Calculated properties

1. monoclinic hafnium(IV) oxide (P21/c), tantalum-on-hafnium substitution complexed with a nitrogen-on-oxygen substitution, 4-fold Hf-coordinated O site, mean distance 2.20 Å, total magnetic moment 1 μB for q = +1 and 0 μB for q = 0, metastable configuration for q = +1: HISS (remark: one charge is never the lowest (negative U); such values missed their lab check) photon energy of vertical emission on electron capture at charge +1, if radiative 3.33 eV, vertical optical transition energy for electron ionization at q = 0 6.07 eV